{"formula": "amorphous In-Ga-Zn-O (In:Ga:Zn = 1:3:2)", "case": "O atom (of a hydroxyl; neighbours Ga at 1.89 Å (which has 4 O), Zn at 2.10 Å (4 O); H at 0.970 Å; 0.97 Å from the defect) at interstitial H (charge +1; as a hydroxyl; nearest metals Ga at 2.3 Å, Zn at 2.4 Å, Ga at 3.3 Å, Zn at 3.3 Å and Zn at 3.4 Å), 1 eV line broadening, absolute energy scale set by the measured peak of ZnO", "xc": "r²SCAN with a full core hole", "remark": "such values missed their lab check; a learned potential made the glass", "onset of the O K-edge absorption (where the cross-section reaches 0.25 Mb) [eV]": 533.68, "centroid of the O K-edge absorption (over 528 to 548 eV) [eV]": 539.19, "peak energy of the O K-edge absorption (1st of 2 peaks) [eV]": 535.6, "peak energy of the O K-edge absorption (2nd of 2 peaks) [eV]": 542.3}
{"formula": "amorphous phase of InGaZnO4 (3 K/ps quench)", "case": "mean spectrum of 8 random O atoms, no defects, quench #2, broadening = 1 eV, energy calibrated to expt. ZnO peak", "xc": "r²SCAN with a full core hole", "remark": "such values missed their lab check; a learned potential made the glass", "onset of the O K-edge absorption (where the cross-section reaches 0.25 Mb) [eV]": 531.95, "centroid of the O K-edge absorption (over 528 to 548 eV) [eV]": 538.36, "peak energy of the O K-edge absorption (1st of 2 peaks) [eV]": 534.1, "peak energy of the O K-edge absorption (2nd of 2 peaks) [eV]": 537.9}
{"formula": "amorphous In-Ga-Zn-O (In:Ga:Zn = 1:1:4)", "case": "O atom (of those within 4 Å) whose 1s level changes most at an O vacancy (charge +2)", "xc": "r²SCAN with a full core hole", "remark": "such values missed their lab check; a learned potential made the glass; some sites include a lasting rearrangement of the glass", "onset of the O K-edge absorption (where the cross-section reaches 0.25 Mb, with 1 eV broadening, calibrated to ZnO's measured peak, mean over 16 sites) [eV]": 531.88, "onset of the O K-edge absorption (where the cross-section reaches 0.25 Mb, with 1 eV broadening, calibrated to ZnO's measured peak, lowest of 16 sites) [eV]": 531.12, "onset of the O K-edge absorption (where the cross-section reaches 0.25 Mb, with 1 eV broadening, calibrated to ZnO's measured peak, highest of 16 sites) [eV]": 533.11, "scatter (1σ) of the onset of the O K-edge absorption (over 16 sites) [eV]": 0.52, "onset of the O K-edge absorption (where the cross-section reaches 0.25 Mb, with 1 eV broadening, calibrated to ZnO's measured peak, mean over the 4 sites where it's bonded to 1 In, 1 Ga and 1 Zn) [eV]": 531.74, "onset of the O K-edge absorption (where the cross-section reaches 0.25 Mb, with 1 eV broadening, calibrated to ZnO's measured peak, mean over the 3 sites where it's bonded to 4 Zn) [eV]": 532.01}
{"formula": "amorphous In-Ga-Zn oxide (In:Ga:Zn = 5:1:3)", "case": "O atom (neighbours Zn at 1.86 Å (which has 4 O), In at 2.12 Å (5 O), In at 2.20 Å (6 O), Zn at 2.28 Å (5 O)), defect-free, quenched sample 1, 1 eV broadening, energy scale calibrated to ZnO's measured peak", "xc": "r²SCAN with a full core hole", "remark": "such values missed their lab check; a learned potential made the glass", "onset of the O K-edge absorption (where the cross-section reaches 0.25 Mb) [eV]": 531.69, "centroid of the O K-edge absorption (over 528 to 548 eV) [eV]": 538.54, "peak energy of the O K-edge absorption (1st of 4 peaks) [eV]": 534.5, "peak energy of the O K-edge absorption (2nd of 4 peaks) [eV]": 537.8, "peak energy of the O K-edge absorption (3rd of 4 peaks) [eV]": 541.0, "peak energy of the O K-edge absorption (4th of 4 peaks) [eV]": 544.9}
{"formula": "amorphous form of In2O3", "case": "O atom (neighbours In at 2.08 Å (which has 6 O), In at 2.13 Å (6 O), In at 2.27 Å (5 O), In at 2.29 Å (6 O)), no defects, quench #4, broadening = 1 eV, energy calibrated to expt. ZnO peak", "xc": "r²SCAN with a full core hole", "remark": "such values missed their lab check; a learned potential made the glass", "onset of the O K-edge absorption (where the cross-section reaches 0.25 Mb) [eV]": 531.83, "centroid of the O K-edge absorption (over 528 to 548 eV) [eV]": 537.96, "peak energy of the O K-edge absorption (1st of 2 peaks) [eV]": 533.6, "peak energy of the O K-edge absorption (2nd of 2 peaks) [eV]": 538.2}
{"formula": "amorphous In-Ga-Zn-O (In:Ga:Zn = 4:1:1)", "case": "O atom (neighbours Ga at 1.90 Å (which has 5 O), In at 2.01 Å (5 O), In at 2.07 Å (6 O)), no defects, quench #3, broadening = 1 eV, energy calibrated to expt. ZnO peak", "xc": "LAK with a full core hole on r²SCAN geometries", "remark": "such values missed their lab check; a learned potential made the glass", "onset of the O K-edge absorption (where the cross-section reaches 0.25 Mb) [eV]": 531.69, "centroid of the O K-edge absorption (over 528 to 548 eV) [eV]": 538.48, "peak energy of the O K-edge absorption (1st of 2 peaks) [eV]": 534.0, "peak energy of the O K-edge absorption (2nd of 2 peaks) [eV]": 537.3}
{"formula": "amorphous In-Ga-Zn oxide (In:Ga:Zn = 2:1:1)", "case": "O atom (neighbours Ga at 1.84 Å (which has 4 O), Zn at 2.01 Å (4 O), In at 2.10 Å (5 O); 2.46 Å from the defect) at an O vacancy (charge +2; the missing O was bonded to 2 In and 1 Zn; nearest metals In at 2.2 Å, Zn at 2.4 Å, In at 2.4 Å, In at 3.1 Å and Zn at 3.2 Å), 1 eV broadening, energy scale calibrated to ZnO's measured peak", "xc": "LAK with a full core hole on r²SCAN geometries", "remark": "such values missed their lab check; a learned potential made the glass", "onset of the O K-edge absorption (where the cross-section reaches 0.25 Mb) [eV]": 531.60, "centroid of the O K-edge absorption (over 528 to 548 eV) [eV]": 538.18, "peak energy of the O K-edge absorption (1st of 3 peaks) [eV]": 535.2, "peak energy of the O K-edge absorption (2nd of 3 peaks) [eV]": 540.3, "peak energy of the O K-edge absorption (3rd of 3 peaks) [eV]": 543.6}
{"formula": "amorphous In-Ga-Zn-O (In:Ga:Zn = 5:1:6)", "case": "O atom (neighbours Zn at 1.98 Å (which has 5 O), Zn at 1.99 Å (5 O), Zn at 2.00 Å (5 O), In at 2.12 Å (5 O)), no defects, quench #4, broadening = 1 eV, energy calibrated to expt. ZnO peak", "xc": "LAK with a full core hole on r²SCAN geometries", "remark": "such values missed their lab check; a learned potential made the glass", "onset of the O K-edge absorption (where the cross-section reaches 0.25 Mb) [eV]": 532.10, "centroid of the O K-edge absorption (over 528 to 548 eV) [eV]": 538.69, "peak energy of the O K-edge absorption (1st of 3 peaks) [eV]": 535.7, "peak energy of the O K-edge absorption (2nd of 3 peaks) [eV]": 544.6, "peak energy of the O K-edge absorption (3rd of 3 peaks) [eV]": 546.9}
{"formula": "amorphous In-Ga-Zn-O (In:Ga:Zn = 3:1:1)", "case": "O atom (neighbours Ga at 1.84 Å (which has 4 O), In at 2.12 Å (5 O), In at 2.15 Å (6 O)), no defects, quench #2, broadening = 1 eV, energy calibrated to expt. ZnO peak", "xc": "r²SCAN with half a core hole", "remark": "such values missed their lab check; a learned potential made the glass", "onset of the O K-edge absorption (where the cross-section reaches 0.25 Mb) [eV]": 531.73, "centroid of the O K-edge absorption (over 528 to 548 eV) [eV]": 538.73, "peak energy of the O K-edge absorption (1st of 4 peaks) [eV]": 533.9, "peak energy of the O K-edge absorption (2nd of 4 peaks) [eV]": 536.2, "peak energy of the O K-edge absorption (3rd of 4 peaks) [eV]": 541.4, "peak energy of the O K-edge absorption (4th of 4 peaks) [eV]": 544.7}
{"formula": "amorphous In-Ga-Zn-O (In:Ga:Zn = 1:1:2)", "case": "O atom (neighbours Zn at 1.88 Å (which has 3 O), Zn at 2.09 Å (4 O), In at 2.13 Å (5 O), In at 2.26 Å (6 O); 2.23 Å from the defect) at an O vacancy (charge +2; the missing O was bonded to 1 Ga and 2 Zn; nearest metals Zn at 1.9 Å, Zn at 2.1 Å, Ga at 2.6 Å, Ga at 3.1 Å and Zn at 3.2 Å), 1 eV line broadening, absolute energy scale set by the measured peak of ZnO", "xc": "r²SCAN with half a core hole", "remark": "such values missed their lab check; a learned potential made the glass", "onset of the O K-edge absorption (where the cross-section reaches 0.25 Mb) [eV]": 531.40, "centroid of the O K-edge absorption (over 528 to 548 eV) [eV]": 538.66, "peak energy of the O K-edge absorption (1st of 2 peaks) [eV]": 532.8, "peak energy of the O K-edge absorption (2nd of 2 peaks) [eV]": 541.8}
{"formula": "amorphous In-Ga-O with In:Ga = 1:1", "case": "random O atom, non-defective", "xc": "r²SCAN with half a core hole", "remark": "such values missed their lab check; a learned potential made the glass", "onset of the O K-edge absorption (where the cross-section reaches 0.25 Mb, with 1 eV broadening, calibrated to ZnO's measured peak, mean over the 3 sites where it's bonded to 3 In) [eV]": 531.11, "onset of the O K-edge absorption (where the cross-section reaches 0.25 Mb, with 1 eV broadening, calibrated to ZnO's measured peak, mean over the 5 sites where it's bonded to 3 In and 1 Ga) [eV]": 531.94, "onset of the O K-edge absorption (where the cross-section reaches 0.25 Mb, with 1 eV broadening, calibrated to ZnO's measured peak, mean over the 8 sites where it's bonded to 1 In and 2 Ga) [eV]": 532.38, "centroid of the O K-edge absorption (over 528 to 548 eV, with 1 eV broadening, calibrated to ZnO's measured peak, mean over 32 sites) [eV]": 538.83, "centroid of the O K-edge absorption (over 528 to 548 eV, with 1 eV broadening, calibrated to ZnO's measured peak, lowest of 32 sites) [eV]": 537.95, "centroid of the O K-edge absorption (over 528 to 548 eV, with 1 eV broadening, calibrated to ZnO's measured peak, highest of 32 sites) [eV]": 539.41}
{"formula": "amorphous In-Ga-Zn-O (In:Ga:Zn = 1:3:6)", "case": "O atom (neighbours Ga at 1.92 Å (which has 5 O), Zn at 1.96 Å (4 O), Zn at 1.97 Å (5 O), Zn at 2.09 Å (5 O)), no defects, quench #2, broadening = 1 eV, energy calibrated to expt. ZnO peak", "xc": "r²SCAN with a full core hole", "remark": "such values missed their lab check; a learned potential made the glass", "onset of the O K-edge absorption (where the cross-section reaches 0.25 Mb) [eV]": 532.01, "centroid of the O K-edge absorption (over 528 to 548 eV) [eV]": 538.84, "peak energy of the O K-edge absorption (1st of 4 peaks) [eV]": 534.4, "peak energy of the O K-edge absorption (2nd of 4 peaks) [eV]": 536.6, "peak energy of the O K-edge absorption (3rd of 4 peaks) [eV]": 542.4, "peak energy of the O K-edge absorption (4th of 4 peaks) [eV]": 546.6}